DFT results

At the VASP (PBEsol with hybrid band edges) level, WS$_2$:Nb (N_Nb = 10^20.7 cm⁻³, T$_{growth}$ = 1100 °C, anion share = 0.7) shows a common logarithm of the number of holes per cubic centimeter of 20.70 and a supersaturation (μ − μ$_{sat}$) of 0.185 eV.